DFT results

In4GaBAs6 (No. 21) / GGA-PBEsol / theoretical band gap: 0.00 eV
MgAs2O6 (C2/m) / HSE12s+SOC / theoretical band gap: 5.30 eV